SrCd$_{2}$Sb$_{2}$ (strontium cadmium antimonide) (space group Pnma) by r²SCAN => mass per unit volume 6.02 g/cc, ΔE vs. competing phases 87 meV per atom, E$_{coh}$ 2.37 eV per atom
MgFeGe(PO4)3 (space group R3c) by r2SCAN+U => maximum magnetic moment on an individual atom 3.98 μ_B, J$_{s}$ 0.00 T, lowest energy among non-FM spin configurations, referenced to FM -18 meV per magnetic atom
Tl$_{2}$SrF$_{4}$ (thallium strontium fluoride) (space group I4/mmm) by r²SCAN => m$_{h}$* along the lightest direction 0.89 m_0, m$_{h}$* along the heaviest direction 3.40 m_0, density of states effective mass of holes m$_{dh}$ 5.66 m_0, energy separation to the next band at the valence band maximum 1.81 eV, minimum energy spacing between the highest and second-highest valence bands near the band edge 1.40 eV, energy separation between the VBM and the opposite-spin valence band edge 0.00 eV
TiGeO$_{4}$ (space group I$\bar{4}$m2) by r2SCAN, from the elastic constants => v$_{L}$ (polycrystal) 8.11 km/s, transverse elastic wave velocity v$_{t}$ of the polycrystalline material 4.05 km/s, elastic Debye temperature 604 K
W$_{2}$Re$_{4}$B$_{3}$ (tungsten rhenium boride) (space group Ima2) by r2SCAN+rVV10 => elastic shear modulus 185 GPa, modulus of elasticity 479 GPa
LaO(O$_{3}$) (space group Pmn2$_{1}$) by HSE06 => theoretical smallest valence-to-conduction band separation at the same k-point 3.09 eV
Rb$_{10}$Cu$_{2}$Cd$_{3}$Sn$_{3}$Sb$_{2}$ (space group Cmcm) by r²SCAN => κ$_{L}$ along a at 300 K (BTE, r2SCAN) 0.47 W/m-K, b-axis lattice thermal conductivity at 300 K from the Boltzmann transport equation with r2SCAN 0.36 W/m-K, lattice contribution to the c-axis thermal conductivity at 300 K from Boltzmann transport theory at the r2SCAN level 0.48 W/m-K, cutoff MFP giving half of the total lattice thermal conductivity at 300 K by the BTE with the r2SCAN meta-GGA 13.7 nm, r2SCAN-BTE orientationally averaged lattice thermal conductivity at 300 K in the isotopically pure limit 0.44 W/m-K, τ$_{4ph}$⁻¹/τ$_{tot}$⁻¹ for heat-carrying modes (r2SCAN-BTE, T = 300 K) 16.0 %
Rb$_{2}$Cu$_{2}$TiSe$_{4}$ (rubidium copper titanium selenide) (space group P4$_{2}$/mcm) by r2SCAN+rVV10 => mass per unit volume 4.86 g/cc, ΔE vs. competing phases -69 meV per atom, E$_{coh}$ 3.97 eV per atom
K2NaLiSi4 (space group P21/c), temperature: 300 by Boltzmann equation in PET-MAD, on a structure that the potential relaxed and DFT didn't => coherence fraction κ$_{C}$/κ$_{L}$ at 300 K (MLIP, BTE) 30.00 %, four-phonon scattering fraction for heat-carrying phonons at 300 K (BTE, MLIP) 9.0 %, MFP below which phonons contribute 50% of κ$_{lat}$ at 300 K (ML potential, BTE) 10.1 nm, a-axis lattice thermal conductivity at 300 K (BTE, machine-learned potential) 0.66 W/m-K, lattice thermal conductivity along the b axis at 300 K from the Boltzmann transport equation with a machine-learning potential 0.81 W/m-K, phonon thermal conductivity along the c axis at 300 K from the BTE with an ML potential 0.81 W/m-K
YAlF$_{6}$ (yttrium aluminum fluoride) (space group Fm$\bar{3}$m) by r²SCAN => K$_{0}$ 100 GPa
NaAuGa2Te4 (space group P1) by r2SCAN+rVV10 => formation energy from the elements -0.43 eV per atom
CsDyCdTe$_{3}$ (cesium dysprosium cadmium telluride) (space group Cmcm) by HSE06 (remark: 4f levels left out) => theoretical smallest valence-to-conduction band separation at the same k-point 2.26 eV
HgZn$_{2}$BeSe$_{4}$ (mercury zinc beryllium selenide) (space group I$\bar{4}$), carriers: electrons by PBEsol, with HSE06's band energies => acoustic-phonon resistivity share ρ$_{ac}$/ρ for electrons (nearest 5%) 0.00 %, conduction-band density-of-states mass from the HSE06 band structure 0.14 m_0
intermetallic Rb$_{2}$InAlSn$_{4}$(201) surface (space group P2$_{1}$) by r²SCAN => surface formation energy 0.42 J/m^2
CdInPS (space group R3m), no spin by HSE06 => volume 25.6 Å3/atom
CoAl$_{6}$Si$_{2}$ (cobalt aluminum silicide) (space group P$\bar{6}$2m) by r²SCAN => volume 15.1 Å3/atom